Crystal & Symmetry & Theory & Result \\
\hline
Mn-Ni-Pt compound MnNi4Pt7 & P-1 & r2SCAN & ΔH_f -0.2 eV per atom \\
rubidium lithium ruthenium chloride Rb2LiRuCl6 & P-3m1 & r2SCAN+rVV10 & m_h* (ab plane) 6.7 m_0; effective mass of holes in the c direction 5.4 m_0 \\
La-Pt compound La4Pt & I4/m & r2SCAN & CIELAB lightness 84; CIELAB a* (+ red, − green) -1; colour coordinate b* 5; colour coordinate C* (CIELAB) 5 \\
magnesium ruthenium phosphide MgRuP & Pnma & r2SCAN & absolute value of the nuclear quadrupole coupling constant of ruthenium 30.4 MHz; Ru NQR frequency ν_NQR (highest line) 8.55 MHz; V_zz at the P nucleus 4.09 ×10²¹ V/m²; η_Q(P) 0.57 \\